DFT results

r²SCAN gives the titanium molybdenum carbide Ti₃MoC₄ [#166] an absorption of a small sphere in water (400 to 700 nm) of 9.9 μm²/μm³ and an absorption of a small sphere in water (700 to 1350 nm) of 6.7 μm²/μm³. r²SCAN predicts that BaMgAgAs2 [I-4m2] has a volume of 24 Å³ per atom.